According to HISS, an O vacancy with added NH near the interface of Al2O3 on GaN(0001) (a-Al2O3/GaN(0001) Ga-face, interface 1, 0.8 Å into the a-Al2O3) (remark: one site in one model; a lower structure may be missing; not checked against measurements) has an Eb (positive = bound) vs. free NH radical, EF = E_VBM of GaN of 1.45 eV and an Eb relative to an isolated NH radical (positive if bound), EF at midgap of GaN of 5.44 eV.

According to DFT-r2SCAN, an O vacancy with added NH near the interface of amorphous HfO2 on amorphous In2O3 (2.4 Å into the amorphous In2O3 from interface 1) (remark: one site in one model; a lower structure may be missing; the passivant doesn't stay bonded at the defect; the defect moves or rebonds away from this site; includes a wider rearrangement of the stack; not checked against measurements) has a BE w.r.t. free NH radical (EF at amorphous In2O3 VB maximum, positive = bound) of 4.05 eV.